- ZrGeSb [#129], under uniaxial strain of -1% in the [001] direction: SevenNet-l3i5 (machine-learned potential) lowest q = 0 optical phonon frequency ν_opt (minus sign if imaginary) 42.32 cm^-1
- lithium orthoniobate (Li3NbO4) [#139], at 6 GPa: r2SCAN meta-GGA lowest q = 0 optical phonon frequency ν_opt (minus sign if imaginary) -50.92 cm^-1, direction-averaged optical dielectric constant 4.573, polarization-averaged long-wavelength refractive index 2.139
- InTeS [#63], at 4.5 GPa: DFT (PBEsol) lowest q = 0 optical phonon frequency ν_opt (minus sign if imaginary) -42.48 cm^-1
- Ga2AlB3N2Sb4 [Cm]: DFT (PBEsol) lowest q = 0 optical phonon frequency ν_opt (minus sign if imaginary) 42.26 cm^-1
- rhombohedral bismuth telluride, under uniaxial strain of -3.6% in the [1-100] direction: r²SCAN+D3(BJ) lowest q = 0 optical phonon frequency ν_opt (minus sign if imaginary) 38.47 cm^-1
- SrSn3Te3Se [Amm2]: PET-OMAD-S (machine-learned potential) lowest q = 0 optical phonon frequency ν_opt (minus sign if imaginary) -58.46 cm^-1
- K3LuBr6 [#146]: r2SCAN meta-GGA lowest q = 0 optical phonon frequency ν_opt (minus sign if imaginary) 38.92 cm^-1, direction-averaged optical dielectric constant 2.620, polarization-averaged long-wavelength refractive index 1.619, Δn (n_e − n_o) -0.003
- ZrAgGa2 [P4/mmm], +3% biaxial strain in the (001) plane: r2SCAN meta-GGA lowest q = 0 optical phonon frequency ν_opt (minus sign if imaginary) 90.24 cm^-1
- TaW2N3 [#123]: optB86b-vdW lowest q = 0 optical phonon frequency ν_opt (minus sign if imaginary) 121.3 cm^-1
- SnSi2Ge3 [#119]: PET-OMat-S (machine-learned potential) lowest q = 0 optical phonon frequency ν_opt (minus sign if imaginary) 62.47 cm^-1
- Gd2Ru3Pt [#166]: DFT (PBEsol) lowest q = 0 optical phonon frequency ν_opt (minus sign if imaginary) 87.20 cm^-1
- Ga3AlN2As2 [#35]: r2SCAN meta-GGA lowest q = 0 optical phonon frequency ν_opt (minus sign if imaginary) 104.2 cm^-1